According to DFT-r2SCAN, Li2GeSe2Te (Imm2, No. 44) ((001)-plane biaxial strain: -1.5%) has a calculated VBM–CBM gap of 1.39 eV.

According to LDA (VWN), Tl2PdF6 (Fm-3m, No. 225) has a calculated VBM–CBM gap of 1.57 eV.

According to r²SCAN+rVV10, Pt2SiGe3 (P3m1, No. 156) has a calculated VBM–CBM gap of 0.00 eV.

At the DFT-HSE06 level, K4H2ClBr (P2/m, No. 10) ((001)-plane biaxial strain: -3%) shows a calculated VBM–CBM gap of 4.68 eV.

At the HISS level, Pb4SSe2Te (R3m, No. 160) shows a calculated VBM–CBM gap of 1.03 eV.

According to PBEsol+D3(BJ), Ca2NaAsO (P4/mmm, No. 123) has a calculated VBM–CBM gap of 0.89 eV.

At the DFT-HSE06 level, Mg2HgPb (Fm-3m) shows a calculated VBM–CBM gap of 0.00 eV.

At the DFT-r2SCAN level, InTiSc2O (P4/mmm, No. 123) (at the lattice parameters of Sc2TiAlO) shows a calculated VBM–CBM gap of 0.00 eV.

According to DFT-HSE06, Al2Hf3B4 (R32, No. 155) (uniaxial strain ∥ [1-100]: +1.6%, transverse dimensions constant) has a calculated VBM–CBM gap of 0.00 eV.

According to evGW@r²SCAN, TaZrLaO6 (P-31c, No. 163) (at the lattice parameters of LaTiTaO6) has a calculated VBM–CBM gap of 7.02 eV.

According to DFT-r2SCAN, HfVSi2O7 (C2) (at 4.5 GPa) has a calculated VBM–CBM gap of 1.82 eV.

At the PBEsol+DMFT level, Ni5Co (P2/m, No. 10) shows a calculated VBM–CBM gap of 0.00 eV.

At the DD-RSH-CAM level, SnHfO4 (Cmmm, No. 65) shows a calculated VBM–CBM gap of 5.55 eV.

According to DD-r²SCANH, Cs4AuCuAs2 (C2/m) has a calculated VBM–CBM gap of 1.92 eV.

According to CAM-B3LYP, cesium hexafluoroaurate (R-3m, No. 166) has a calculated VBM–CBM gap of 8.09 eV.

At the DSH level, Pb2AgLiI6 (R3, No. 146) (at a pressure of 8 GPa) shows a calculated VBM–CBM gap of 3.50 eV.

According to PBEsol+DMFT, WVTe4 (Amm2) has a calculated VBM–CBM gap of 0.00 eV.

At the DFT-HSE06 level, SnPd2Au (I-4m2, No. 119) shows a calculated VBM–CBM gap of 0.00 eV.

According to optB88-vdW, NiAs-type scandium monotelluride has a calculated VBM–CBM gap of 0.00 eV.

According to DFT-HSE06, CdCu2GeSe3Te (Cm, No. 8) (ε_[010] = -1%, uniaxial) has a calculated VBM–CBM gap of 0.81 eV.

At the DD-r²SCANH level, ZnAg2SiSSe3 (Cm, No. 8) (-2.4% (100) biaxial strain, out-of-plane dimension fixed) shows a calculated VBM–CBM gap of 2.00 eV.

According to CAM-B3LYP+SOC, rhombohedral AlBiO3 has a calculated VBM–CBM gap of 6.54 eV.

According to HSE03, Rh9Ta2Zr (P-3m1, No. 164) (uniaxial strain ∥ [11-20]: +2%, transverse dimensions constant) has a calculated VBM–CBM gap of 0.00 eV.

According to SOGGA11-X, CuCOBr (Pmn2_1, No. 31) has a calculated VBM–CBM gap of 5.67 eV.